DFT results

| Compound | Case | Functional | Remark | ¹⁷O quadrupole coupling C_Q (eQV_zz/h) [MHz] |
|---|---|---|---|---|
| low-density amorphous structure of InGaZnO₄ at 4.75 grams per cubic centimetre | O atom (bonded to 2 In and 2 Zn; 3.69 Å from the defect) at an O vacancy holding one H (charge +1; as H on metal; the missing O was bonded to 2 In and 1 Ga; nearest metals Ga at 1.9 Å, In at 2.4 Å, In at 2.9 Å, Zn at 3.3 Å and Zn at 4.0 Å) | HSE06 on r2SCAN geometries | such values missed their lab check; a learned potential made the glass | -2.77 |